Q: What does PBEsol+DMFT at 600 K with a fixed double counting, paramagnetic give for tetragonal CoLaSi (P4/nmm) (double counting: fixed, bands: pbesol, kelvin: 600)?
A: The paramagnetic DMFT band gap is 0.0 eV, the DMFT mass enhancement is 1.58, the Sommerfeld parameter γ per f.u. in dynamical mean-field theory (DMFT) is 11.4 mJ/(mol K²), the largest long-lived local moment along one axis in paramagnetic DMFT is 0.32 μ_B and the max. local √⟨m_z²⟩ (DMFT) is 1.43 μ_B.

Task: estimate the PBEsol+DMFT at 600 K with a fixed double counting, paramagnetic result for orthorhombic C4MnSc3 (Immm) (double counting: fixed, bands: pbesol, kelvin: 600).
Answer: paramagnetic DMFT band gap 0.0 eV, DMFT mass enhancement 2.71, Sommerfeld parameter γ per f.u. in dynamical mean-field theory (DMFT) 30.4 mJ/(mol K²), largest long-lived local moment along one axis in paramagnetic DMFT 1.57 μ_B and max. local √⟨m_z²⟩ (DMFT) 2.40 μ_B